Calculated properties

Formula	Symmetry	System	Theory	Remark	Result
Mo3SSe3Te2	P3m1	on the lattice of Zr3SSe3Te2	r2SCAN+SOC	doubtful: the run may have ended in a false, metastable or unconverged electronic or spin state	magnetization M 0.03 μ_B/atom
LaGdGa2Al6	#38	-	DFT-r2SCAN	-	energy relative to the composition-weighted average of LaGaAl3 and GdGaAl3 in their I4mm forms 2.831 meV/atom; Hill-averaged Poisson ratio 0.332; vL (polycrystal) 4.865 km s⁻¹; polycrystalline transverse sound velocity 2.440 km s⁻¹; Debye temperature (elastic) 299.7 K
CaZrV2O8	#119	-	DFT-r2SCAN	-	a-axis lattice constant 7.011 Å; cell parameter along the c axis 6.143 Å; mass density 3.973 g cm⁻³; avg. NN distance rNN 1.796 Å
ZnMoO4	#14	-	DFT-HSE06	-	softest optical mode frequency at q = 0 (negative if unstable) 10.82 cm^-1
LuWO4	#13	-	BEEF-vdW	-	DOS near EF (about ±0.4 eV) 0.471 states/eV per atom
TaAg2Al3	#99	-	EAM (force field)	doubtful: it relaxed to a cell whose proportions differ from the given one's by over 8%	elastic stiffness constant C11 194.4 GPa; elastic stiffness constant C12 49.11 GPa; elastic stiffness constant C13 70.46 GPa; elastic stiffness constant C33 82.30 GPa; elastic stiffness constant C44 29.37 GPa
CsScS2	#194	[1-100] axis strained uniaxially by -4.5%	rVV10	-	volume per atom 25.4 Å³/atom
RaCd2Sb2	#164	constrained to the RaCd2As2 lattice	PET-MAD-S 1.6 (machine-learned potential)	without LO-TO splitting	highest phonon wavenumber at q = 0 (without LO–TO splitting) 174 cm^-1
CdPO2Cl	#11	-	DFT-r2SCAN	-	E_form -1.41 eV atom⁻¹
SrCa2Sb2	P-3m1	-	mBEEF	-	hole effective mass mh* harmonically averaged over directions 0.537 mₑ
SnW4S3Se7	#156	constrained to the SnPt4S3Se7 lattice	r2SCAN+rVV10	without LO-TO splitting	highest phonon wavenumber at q = 0 (without LO–TO splitting) 301 cm^-1
CdZn3O4	#160	-2.4% equibiaxial strain in (11-20), other strain components zero	r2SCAN+D3(BJ)-ATM	-	E(ε) − E(0) 14.76 meV/atom; average in-plane stress (tensile positive) -7.986 GPa